Computed values

* non-crystalline In–Ga–Zn oxide with [In]:[Ga]:[Zn] = 1:4:1, O atom (bonded to 3 Ga and 1 Zn; 2.94 Å from the defect) at an O vacancy holding one H (charge +1; as H on metal; the missing O was bonded to 2 Ga; nearest metals Ga at 1.8 Å, Ga at 2.4 Å, Zn at 2.7 Å, Ga at 2.9 Å and Zn at 3.0 Å): LAK on r2SCAN geometries (remark: such values missed their lab check; a learned potential made the glass) ¹⁷O C_Q -2.76 MHz
* Ti replacing Ru at the coincidence heterointerface of RuAl(110) and the Ta-terminated (0001) face of WC-prototype TaN, solute occupying the most open Ru site, one per 1.51 nm², surface cells matched 6:10, rotated by 24.7°, TaN strained 1.6% and -0.5%: r2SCAN (remark: not checked against measurements; an idealized interface, with no sites tried inside the TaN) solute segregation energy, referenced to a substitutional site in bulk RuAl (negative values favour segregation) 0.54 eV
* non-crystalline In–Ga–Zn oxide with [In]:[Ga]:[Zn] = 3:1:2, In atom (bonded to 5 O; to 6 O without the defect; 2.26 Å from the defect) at an O vacancy (charge 0; the missing O was bonded to 3 In and 1 Ga; nearest metals In at 1.9 Å, In at 2.1 Å, In at 2.3 Å, Ga at 2.9 Å and Zn at 3.3 Å): r2SCAN (remark: not checked against measurements; a learned potential made the glass; with the core hole its sign may differ) ΔE_B(In 1s, initial state) with respect to the pristine-film In average 0.14 eV, ΔE_B(In 1s, initial state) with respect to the same site in the defect-free cell 0.28 eV
* gas-phase protolysis TiH(CH3)Cp2 + H2 → TiH2Cp2 + CH4: ωB97M-V//ωB97X-D3(BJ) Eckart tunnelling factor κ at 100 °C for the highest TS 1.7, Eckart tunnelling factor κ at 200 °C for the highest TS 1.4, Eckart tunnelling factor κ at 300 °C for the highest TS 1.2, Eckart tunnelling factor κ at 400 °C for the highest TS 1.2
* the reaction H2O* → OH* + H* on Mo(110) precovered with 8.9 Cl per nm², 1.12 nm² cell: optB88-vdW//rev-vdW-DF2 (remark: the same calculation in rev-vdW-DF2 missed its lab check on clean surfaces' barriers; the barrier may be too high, as the path starts above the reactants' lowest state; the layer rearranges into a higher form than its reference, and a lower one may exist; it binds differently on the clean surface) E_TS(covered) − E_TS(clean), both relative to the gas phase 1.20 eV
* dissociation of adsorbed CH2CHCHC into adsorbed CHCHCHC and H on Mo/Si-terminated tetragonal MoSi2(110): r2SCAN+rVV10//rev-vdW-DF2 (remark: the same calculation in rev-vdW-DF2 missed its lab check) activation barrier relative to the adsorbed reactant 0.74 eV
* non-crystalline In–Ga–Zn oxide with [In]:[Ga]:[Zn] = 3:1:1, O atom (bonded to 1 In, 1 Ga and 2 Zn; 3.34 Å from the defect) at an O vacancy (charge +2; the missing O was bonded to 2 In and 2 Zn; nearest metals In at 2.0 Å, In at 2.2 Å, Zn at 2.6 Å, Zn at 2.9 Å and Zn at 3.1 Å): r2SCAN (remark: not checked against measurements; a learned potential made the glass; includes a lasting rearrangement of the glass; without the cell's charged background, about 0.2 eV higher per unit of positive charge; with the core hole its sign may differ) ΔE_B(O 1s, initial state) with respect to the pristine-film O average 0.46 eV, ΔE_B(O 1s, initial state) with respect to the same site in the defect-free cell 0.07 eV
* a Si dangling bond (backed by two Si and one O) with added F near the interface of HfO2/SiO2 on Si(001) (model 2), 0.6 Å into the Si from interface 1, the upper (001) face of Si against SiO2: r2SCAN (remark: one site in one model; the site was built around H, so may be tight; a lower structure may be missing; not checked against measurements) passivation energy relative to F2 molecules (negative if exothermic) with the Fermi level at Si midgap -5.49 eV, HF passivation energy E_pass with 1/2 H2 evolved (E_F = E_v + E_g/2 of Si, exothermic if negative) -2.68 eV
* initially clean Ge(100)-p(2×2) (asymmetric dimers) with 6.3 F/nm² added, recoil ejection of F from the surface, one trajectory with 5.165 eV imparted along the outward normal to the topmost atom, F, held to the surface by 1 F-Ge bond, 1.28 nm² surface cell at 0 K: r2SCAN molecular dynamics potential energy change at 7.84 fs 1.44 eV, potential energy change at 17.69 fs 2.93 eV, potential energy change at 30.83 fs 3.74 eV, potential energy change at 47.7 fs 4.19 eV, potential energy change at 67.21 fs 4.42 eV
* cubic yttrium sesquioxide (Ia-3), yttrium vacancy paired with a substitutional nitrogen impurity at the oxygen site (V_Y–N_O), charge 0, spin 1, on the Y site with 6 O at a mean 2.28 Å, about C1 symmetry, nucleus: O with 4 Y at 2.29 to 2.31 Å, 3.71 Å from the atom with the most spin: PBEsol on HSE06 geometries (remark: the sign means little, as η is near 1) ¹⁷O quadrupole coupling constant 0.86 MHz
* Ge at an Nb site in a-NbN, arithmetic mean over sites: r2SCAN (remark: not checked against measurements; a learned potential made the glass) substitutional energy with respect to bulk germanium and bulk niobium 2.92 eV
* reaction Sc(Me-amd)Cp2* → ScCp2* + Me-amd* on Sc/Si-terminated ScSi(010) (axes c < a < b), Me-amd: N,N'-dimethylacetamidinate: harmonic transition-state theory on RPBE//rev-vdW-DF2 log₁₀(k_−1/s⁻¹), reverse step, per site with θ = 1 for each reacting adsorbate, T = 300 °C -0.2, log10 of the reactive sticking probability at 300 °C -13.5